Computed values

* V3Ni (space group Pm-3n), -1% uniaxial strain along [111]: r2SCAN calculated band gap 0.00 eV; vs experimental value: unstrained V3Ni (A15, Pm-3n): band gap = 0 eV (a metal, no gap)
* Mg2CuAlSe4 (space group I-4), at 6 GPa: GLLB-SC mean electron mass 0.21 m_e
* LaIrFeB₂ (space group No. 119): MVS density of states within about 0.2 eV of the Fermi level 0.387 states/eV per atom
* Cs₂Ba₂PAs (space group No. 99): RPA@r²SCAN (remark: doubtful: it includes the strain energy of another functional's geometry) energy of formation -0.86 eV/atom
* HfTiAg (space group P4/nmm): WC density of states within about 0.2 eV of the Fermi level 1.040 states/eV per atom
* CaNiCl6 (space group R-3): PBEsol (remark: without LO-TO splitting) top optical phonon 345 cm-1
* Ge3Si5C8 (space group P3m1): HSE06 (remark: doubtful: it includes the strain energy of another functional's geometry) energy of formation 0.56 eV/atom
* InGa₂AlAs₄ (space group No. 6), +1.5% uniaxial deformation along [100]: PBEsol (remark: doubtful: the gap is so narrow that the bands may be crossed or inverted) calculated smallest direct gap 0.096 eV